First-principles data

DFT-PBEsol predicts that hcp thallium metal has a DOS within ~0.4 eV of EF of 0.432 states/eV per atom.
DFT-PBE gives Si2Te3S in C2 a polycrystalline longitudinal elastic wave velocity vl of 2.740 km/s, an isotropic aggregate VS of 1.658 km/s and a ΘD (elastic) of 171.3 K.